DFT results

LiFe2Pd3Al6 (P4mm) | r2SCAN | ρ: 6.23 g/cm^3 | decomposition energy (negative if stable): 19 meV per atom | cohesive energy E_c: 4.32 eV atom⁻¹ | density of states at the Fermi level: 0.26 per eV per atom
AuCAs (#10) | r2SCAN+rVV10 | ρ: 9.61 g/cm^3 | decomposition energy (negative if stable): 44 meV per atom | cohesive energy E_c: 4.83 eV atom⁻¹ | density of states at the Fermi level: 0.20 per eV per atom